Simulation summary

* Ni0.25Mg0.75MoO4 (P2/c, No. 13), random substitutional alloy: r2SCAN+U alloy formation energy relative to the end members 0.7 meV atom⁻¹, mixing enthalpy interaction parameter 0.022 eV per shared site, net magnetic spin moment μ_spin 0.00 μB/atom, crystal density 4.93 g cm⁻³, (V − V_Vegard)/V_Vegard 0.0 %
* β-SiC, substitutional Zn impurity at the Si site: r2SCAN with HSE06 band edges (remark: further charges may be stable) transition level ε(−/2−) measured from the VBM 1.57 eV, transition level ε(−/2−) measured down from the CBM 0.66 eV
* CuNbO3 (P21/c), neutral O vacancy, site 4e at 0.05 0.06 0.81, O-rich: r2SCAN change in net magnetic moment 0.0 μB
* ZnO, substitutional C impurity at the O site: HSE06 transition level ε(4+/3+) measured from the VBM 0.59 eV, transition level ε(4+/3+) measured down from the CBM 1.94 eV, transition level ε(0/−) measured from the VBM 2.19 eV, transition level ε(0/−) measured down from the CBM 0.34 eV
* LaNiO2(100) slab (P4/mmm, No. 123), top layer LaO, then NiO and, on the other side, top layer NiO, then LaO: r2SCAN mean E_surf 1.50 J/m^2, azimuthally averaged mean surface stress (tensile > 0) 2.3 N/m
* Ruddlesden–Popper Ba3Sn2O7(112) slab, top layer a half-occupied layer of BaO, then Sn, from the bulk band edges: r2SCAN VBM depth below vacuum 5.37 eV
* Ba3Si4P6 (P21/m), Si vacancy, site 2e at 0.83 0.25 0.3, in the growth that favours it most: r2SCAN with HSE06 band edges energy of formation for net charge +4 with the electron chemical potential at the VBM 1.93 eV, energy of formation for net charge +3 with the electron chemical potential at the VBM 1.88 eV, energy of formation for net charge +1 with the electron chemical potential at the VBM 2.00 eV, energy of formation for net charge 0 with the electron chemical potential at the VBM 2.22 eV, energy of formation for net charge -2 with the electron chemical potential at the VBM 4.79 eV
* Sb2P4O13 (C2/c, No. 15): r2SCAN+rVV10 volume 13.6 Å3/atom
* stannite Ag2CdGeSe4(103) slab (I-42m, No. 121), top layer Ag, then Se, from the bulk band edges: r2SCAN+rVV10 VBM depth below vacuum 5.43 eV
* SrNi2B2(110) slab (Cmcm, No. 63), top layer SrNi2, then 2 B: r2SCAN electron work function 3.33 eV
* CuPtPSe2 (Cmc21), (010) surface, ending in Cu over Se: r2SCAN out-of-plane displacement of outer copper atoms (positive away from the slab centre) -0.42 Å
* Hf3O3N2 (Cm, No. 8), Hf interstitial: r2SCAN with HSE06 band edges no. of unpaired electrons for defect charge -4 0.00